crystal; space group; functional; remark; formation energy from the elements [eV per atom]
In5P2As2Sb; Cm; mBEEF; doubtful: it includes the strain energy of another functional's geometry; -0.3
ordered YTa0.5Nb0.5N2O; #5; DFT (LDA); doubtful: it includes the strain energy of another functional's geometry; -2.3